First-principles data

Compound, Symmetry, Functional, Remark, Result
CuAl₂AsS₂, I4̄m2, PET-OMAD-S (machine-learned potential), -, elastic modulus C44 43.47 GPa; Voigt-Reuss-Hill Poisson ratio ν_VRH 0.323; longitudinal sound velocity v_l (polycrystalline) 5.846 km/s; polycrystalline transverse sound velocity 2.993 km/s; θ_D from elastic constants 370.6 K
ScPd₂Zn₂, P3̄m1, PET-OMAD-S (machine-learned potential), doubtful: the cell is unstable against strain in DFT, elastic modulus C44 0.98 GPa; Voigt-Reuss-Hill Poisson ratio ν_VRH 0.433
Ga2PbBr6, R3, SevenNet-0+D3(BJ) (machine-learned potential), -, elastic modulus C44 3.97 GPa; Voigt-Reuss-Hill Poisson ratio ν_VRH 0.365
LiTiPdIn, F-43m, GGA-PBEsol, -, elastic modulus C44 89.75 GPa; Voigt-Reuss-Hill Poisson ratio ν_VRH 0.286; longitudinal sound velocity v_l (polycrystalline) 5.154 km/s; polycrystalline transverse sound velocity 2.823 km/s; θ_D from elastic constants 375.8 K
CsHgInI₆, P312, PET-MAD-S 1.6 (machine-learned potential), -, elastic modulus C44 4.60 GPa; Voigt-Reuss-Hill Poisson ratio ν_VRH 0.378; longitudinal sound velocity v_l (polycrystalline) 1.897 km/s; polycrystalline transverse sound velocity 0.840 km/s; θ_D from elastic constants 76.99 K
Co₂NiIn₂, R3m, PET-OMat-S (machine-learned potential), -, elastic modulus C44 25.25 GPa; Voigt-Reuss-Hill Poisson ratio ν_VRH 0.391; longitudinal sound velocity v_l (polycrystalline) 4.074 km/s; polycrystalline transverse sound velocity 1.723 km/s; θ_D from elastic constants 235.9 K
CsZnP, P6₃/mmc, PET-OMat-S+D3(BJ) (machine-learned potential), -, elastic modulus C44 12.06 GPa; Voigt-Reuss-Hill Poisson ratio ν_VRH 0.256; longitudinal sound velocity v_l (polycrystalline) 3.815 km/s; polycrystalline transverse sound velocity 2.186 km/s; θ_D from elastic constants 238.2 K
LiCuHgSiS₄, I4̄, PET-MAD-S 1.6 (machine-learned potential), -, elastic modulus C44 32.33 GPa; Voigt-Reuss-Hill Poisson ratio ν_VRH 0.314; longitudinal sound velocity v_l (polycrystalline) 4.481 km/s; polycrystalline transverse sound velocity 2.336 km/s; θ_D from elastic constants 287.3 K
ZnAl₂SnAs₄, I4̄2m, PET-OMat-S (machine-learned potential), -, elastic modulus C44 47.38 GPa; Voigt-Reuss-Hill Poisson ratio ν_VRH 0.243; longitudinal sound velocity v_l (polycrystalline) 4.902 km/s; polycrystalline transverse sound velocity 2.854 km/s; θ_D from elastic constants 323.0 K
Y₂Pt₃PdSi₂, P3m1, PET-OMAD-S (machine-learned potential), -, elastic modulus C44 58.44 GPa; Voigt-Reuss-Hill Poisson ratio ν_VRH 0.330; longitudinal sound velocity v_l (polycrystalline) 4.381 km/s; polycrystalline transverse sound velocity 2.205 km/s; θ_D from elastic constants 282.2 K
Au2NiIn, I-4m2, SevenNet-0 (machine-learned potential), -, elastic modulus C44 2.38 GPa; Voigt-Reuss-Hill Poisson ratio ν_VRH 0.486
CsLiTeBr₆, P312, GGA-PBEsol, -, elastic modulus C44 5.00 GPa; maximum phonon frequency at Γ (simulation cell) 260.6 cm-1; Voigt-Reuss-Hill Poisson ratio ν_VRH 0.323; longitudinal sound velocity v_l (polycrystalline) 2.176 km/s; polycrystalline transverse sound velocity 1.113 km/s; θ_D from elastic constants 110.6 K
B₅P₃AsSb, R3m, GGA-PBEsol, -, elastic modulus C44 117.6 GPa; Voigt-Reuss-Hill Poisson ratio ν_VRH 0.155; Vickers hardness (empirical model) 19.71 GPa; longitudinal sound velocity v_l (polycrystalline) 8.581 km/s; polycrystalline transverse sound velocity 5.484 km/s; θ_D from elastic constants 760.1 K
MgYCu₂, Fm3̄m, GGA-PBEsol, -, elastic modulus C44 25.27 GPa; direction-averaged Drude plasma frequency 5.611 eV; directionally averaged resistivity–mean free path product 8.971 10⁻¹⁶ Ω m²; Voigt-Reuss-Hill Poisson ratio ν_VRH 0.355; longitudinal sound velocity v_l (polycrystalline) 4.432 km/s; polycrystalline transverse sound velocity 2.100 km/s
Ga₂SbS₄, I4/m, HSE06, -, elastic modulus C44 4.06 GPa; Voigt-Reuss-Hill Poisson ratio ν_VRH 0.209; longitudinal sound velocity v_l (polycrystalline) 2.916 km/s; polycrystalline transverse sound velocity 1.768 km/s; θ_D from elastic constants 200.8 K
ScZrNi₂, Fm3̄m, GGA-PBEsol, -, elastic modulus C44 46.52 GPa; Voigt-Reuss-Hill Poisson ratio ν_VRH 0.352; longitudinal sound velocity v_l (polycrystalline) 5.361 km/s; polycrystalline transverse sound velocity 2.559 km/s; θ_D from elastic constants 343.0 K
K₃H₂F, P3̄m1, PET-MAD-S 1.6 (machine-learned potential), -, elastic modulus C44 17.37 GPa; Voigt-Reuss-Hill Poisson ratio ν_VRH 0.200; longitudinal sound velocity v_l (polycrystalline) 4.588 km/s; polycrystalline transverse sound velocity 2.810 km/s; θ_D from elastic constants 335.5 K
Sc₂Au₂C, R3̄m, PET-OMat-S (machine-learned potential), -, elastic modulus C44 45.76 GPa; Voigt-Reuss-Hill Poisson ratio ν_VRH 0.322; longitudinal sound velocity v_l (polycrystalline) 4.057 km/s; polycrystalline transverse sound velocity 2.081 km/s; θ_D from elastic constants 267.6 K
EuNiZnAl₂, I4mm, PET-OMat-S (machine-learned potential), -, elastic modulus C44 44.03 GPa; Voigt-Reuss-Hill Poisson ratio ν_VRH 0.307; longitudinal sound velocity v_l (polycrystalline) 4.422 km/s; polycrystalline transverse sound velocity 2.333 km/s; θ_D from elastic constants 293.3 K
Ru2Ni, I4/mmm, PET-OMat-S (machine-learned potential), -, elastic modulus C44 170.3 GPa; Voigt-Reuss-Hill Poisson ratio ν_VRH 0.283; longitudinal sound velocity v_l (polycrystalline) 6.067 km/s; polycrystalline transverse sound velocity 3.336 km/s; θ_D from elastic constants 471.8 K
Zn₂Hg₄STe₅, P3m1, Stillinger-Weber (force field), -, elastic modulus C44 15.49 GPa; Voigt-Reuss-Hill Poisson ratio ν_VRH 0.342; longitudinal sound velocity v_l (polycrystalline) 3.149 km/s; polycrystalline transverse sound velocity 1.541 km/s; θ_D from elastic constants 165.4 K
HfCoCuSi2, I-4m2, MACE-MPA-0 (machine-learned potential), -, elastic modulus C44 86.94 GPa; Voigt-Reuss-Hill Poisson ratio ν_VRH 0.296; longitudinal sound velocity v_l (polycrystalline) 5.537 km/s; polycrystalline transverse sound velocity 2.982 km/s; θ_D from elastic constants 413.7 K
ordered Sc₀.₆In₀.₂Al₀.₂N, R3m, PET-OMAD-S (machine-learned potential), -, elastic modulus C44 101.9 GPa; Voigt-Reuss-Hill Poisson ratio ν_VRH 0.248; longitudinal sound velocity v_l (polycrystalline) 8.260 km/s; polycrystalline transverse sound velocity 4.781 km/s; θ_D from elastic constants 713.4 K
Li₂PbF₆, P3̄1m, SevenNet-l3i5 (machine-learned potential), -, elastic modulus C44 33.39 GPa; Voigt-Reuss-Hill Poisson ratio ν_VRH 0.261; longitudinal sound velocity v_l (polycrystalline) 4.072 km/s; polycrystalline transverse sound velocity 2.317 km/s; θ_D from elastic constants 335.3 K